Simulation summary

## O vacancy near the interface of amorphous SiO₂ on monolayer MoS₂, at a depth of 3.2 Å in amorphous SiO₂ from interface 2, 2-fold coordinated by Si
HISS results
remark: one site in one model; one charge is only metastable; not converged with the cell's size; the same calculation in HSE06 missed its lab check
energy separation from the monolayer MoS₂ VBM up to the (+2/+1) transition level: -0.06 eV
energy separation from the monolayer MoS₂ VBM up to the (+2/0) transition level: -0.51 eV

## alpha-Al₂O₃(0001) bearing 5.1 terminal F/nm² and 5.1 bridging F/nm² after fluorination, etch step *AlF2 + HCl(g) → *AlF2-Cl + H (on 1 O) (HCl splitting its H-Cl bond), 1.37 nm² surface cell
transition-state theory on HSE06-D3(BJ)//r²SCAN+rVV10 results
remark: not checked against measurements
log10(r/s⁻¹) for barrier crossing per vacant site from the gas at 1 Torr and 25 °C: -3.1
log10(r/s⁻¹) for barrier crossing per vacant site from the gas at 1 Torr and 250 °C: -0.7
log10(r/s⁻¹) for barrier crossing per vacant site from the gas at 1 Torr and 600 °C: 0.7
log₁₀ of the surface reaction rate constant k (s⁻¹) from the adsorbed state at 25 °C: 1.1
log₁₀ of the surface reaction rate constant k (s⁻¹) from the adsorbed state at 250 °C: 6.0
log₁₀ of the surface reaction rate constant k (s⁻¹) from the adsorbed state at 600 °C: 8.7

## the reaction O2* → 2 O* on Ir(111) precovered with 7.8 CO per nm², 1.03 nm² cell
harmonic transition-state theory on rev-vdW-DF2 results
remark: this method missed its lab check on clean surfaces' barriers; any barrier to entering the layer is left out
log10 of the reactive sticking coefficient at 300 °C, neglecting site blocking by the layer: 0.0

## single Al adatom at a type-A step edge (square microfacet) of Re(0001)
transition-state theory on r²SCAN+rVV10 results
remark: this method missed its lab check on barriers; only a scale, as the barrier is under 3 kT
adatom jump rate per path on the terrace at 400 °C: 3e+11 s⁻¹

## Ca,Ta-codoped polar orthorhombic HfO₂ (Pca2₁) with 3.12% Ca and 6.25% Ta on the cation sites, no applied stress, one quasirandom Hf₂₉Ta₂CaO₆₄ supercell, single-domain homogeneous reversal by way of the T phase (P4_2/nmc)
HSE06 on r²SCAN+rVV10 geometries results
remark: not checked against measurements
ΔE_sw (switching barrier): 68.9 meV per formula unit

## gas-phase addition reaction of WOCl₄ with HCOOH giving W(HCOO)(OH)Cl₄
ωB97M-V//ωB97X-D3(BJ) results
Eckart tunneling correction factor for the highest transition state at 100 °C: 1
Eckart tunneling correction factor for the highest transition state at 200 °C: 1
Eckart tunneling correction factor for the highest transition state at 300 °C: 1
Eckart tunneling correction factor for the highest transition state at 400 °C: 1

## free-standing (211) slab of antipolar orthorhombic (Pbca) Hf₀.₅Zr₀.₅O₂ with 5 cation layers, layered order with alternate Hf and Zr planes, 10.0 × 5.2 × 5.1 Å reference cell for indices, -3% biaxial lattice strain, no surface passivation
r²SCAN+rVV10 results
remark: not checked against measurements
average bond distance in metal layer 1 counting from the face with the higher vacuum energy: 2.098 angstrom
average bond distance in metal layer 2 counting from the face with the higher vacuum energy: 2.116 angstrom
average bond distance in metal layer 3 counting from the face with the higher vacuum energy: 2.117 angstrom
average bond distance in metal layer 4 counting from the face with the higher vacuum energy: 2.125 angstrom
average bond distance in metal layer 5 counting from the face with the higher vacuum energy: 2.099 angstrom

## reaction TiCpCl3* → Ti(cyclo[CCHCHCHCH])Cl3* + H* on Al-terminated γ-TiAl(110) precovered with 3.7 CH3CH(CH2)CH3 per nm², surface cell area 1.37 nm²
RPBE//rev-vdW-DF2 results
remark: the surface itself rearranges; may include the slab's own magnetism; the layer rearranges into a higher form than its reference, and a lower one may exist; may include a further rebuilding of the surface
apparent activation energy relative to the gas-phase reactant: 4.19 eV

## C on Si's site near the interface of SiO2 on 4H-SiC(11-20), 0.9 Å into the 4H-SiC from interface 1
HSE results
remark: one site in one model; one charge is only metastable; this method missed its lab check
E(+2/+1) − E_V in terms of the 4H-SiC valence band edge: -0.40 eV
E(+1/0) − E_V in terms of the 4H-SiC valence band edge: -0.27 eV
E(-1/-2) − E_V in terms of the 4H-SiC valence band edge: 3.42 eV

## AlSb (F4̄3m), under uniaxial tension along [100], all other stress components relaxed
r²SCAN results
strain energy at 15% tensile strain: 133.0 meV/atom
strain energy at 17.5% tensile strain: 180.7 meV/atom
strain energy at 20% tensile strain: 235.0 meV/atom
strain energy at 22.5% tensile strain: 294.8 meV/atom
strain energy at 25% tensile strain: 359.1 meV/atom
strain energy at 27.5% tensile strain: 426.4 meV/atom

## NiSi₂ (Fm3̄m), point defect Li_Ni, rich limits from the elemental reference phases or the onset of spontaneous vacancy formation, neglecting secondary compound phases
PBEsol on r²SCAN geometries results
remark: not checked against measurements
heat of solution of bulk lithium at the Ni-rich limit: 2.61 eV
heat of solution of bulk lithium at the Si-rich limit: 1.25 eV

## alpha-quartz SiO2 (P3221), vacancy of O next to a vacancy of Si, in its lowest form at each charge
HSEsol results
remark: depends on the cell's size; not checked against measurements
relaxation volume for q = -1, E_F at the VBM: -20.3 Å^3
Ω_rel for q = -1 with E_F at the conduction-band minimum: -37.0 Å^3

## pristine Cu(111), ordered monolayer of the phosphonic acid C4H11O3P (R-PO(OH)2 → RPO3* + H2, R = butyl), packing density 5.21 molecules/nm², 2 per supercell
BEEF-vdW on rev-vdW-DF2 geometries results
remark: not checked against measurements; the molecules pull a cation off the surface, and may etch it
energy change per molecule on reaction of the gas with the uncoated surface (negative if energy is released): -0.09 eV

## adsorbed NO on fluorinated bixbyite-phase Y₂O₃(111) with a bridging F density of 3.1 nm⁻², molecular adsorbate, areal density 0.52 nm⁻²
HSE06-D3//r²SCAN+rVV10 results
remark: not checked against measurements
adsorption energy (negative if bound): -0.33 eV

## Si₂Cl₆* on acac-precovered NiSi(111) (mixed Ni–Si termination, 1.9 acac ligands/nm²), 1.54 nm² cell, acac: acetylacetonate
optB88-vdW//rev-vdW-DF2 results
remark: the same calculation in rev-vdW-DF2 missed its lab check on clean surfaces
adsorption energy E_ads (negative = bound): -0.87 eV

## HF-mediated Al–N bond scission in the AlN model cluster Al(OH)F(H₂O)-NHAl(OH)₂(H₂O) in water, 1 M etchant, 3 more waters treated explicitly, bond from the metal to the incoming group forms first
PBE0-D3(BJ)/SMD//B3LYP-D4 results
remark: this method missed its lab check; the metal has fewer neighbors than in many solids, so may react far more easily than its film; the metal may hold too few waters; ωB97M-V's barriers on metals are below measured ones; forms with a further bridge, which can be much lower, were left out
overall free-energy barrier ΔG‡ (25 °C, largest climb from the reactants or any earlier minimum): 54.5 kJ/mol
log10 of the reaction rate per bond in 1/s from the Eyring equation at 25 °C with 1 M etchant: 3.2